Computed values

| crystal | case | method | remark | result |
|---|---|---|---|---|
| regular Si-Si bond with added N near the SiO₂/Si(001) interface (model 2) | in the silicon, 1.9 Å away from interface 1 | HSE06 hybrid DFT | one site in one model; its rebonding leaves an atom further out short of a bond; this method missed its lab check | 0/-1 CTL with respect to the VBM of Si 1.09 eV |
| N on Si's site with added H near the interface of Si4O5N2 on Si(001) | 7.3 Å into the Si from interface 1 | TASK | one site in one model; one charge is only metastable; the passivant doesn't stay bonded at the defect; the same calculation in HSE06 missed its lab check | +1/0 CTL with respect to the VBM of Si -0.69 eV |